DFT results

compound, symmetry, case, theory, total magnetic moment per atom [μB per atom]
PtCo₂IrSi₄, #47, constrained to the IrCo₂NiSi₄ lattice, r2SCAN, 0.19
CdMoF6, R-3, -1.6% biaxial strain in the (0001) plane, WC, 0.25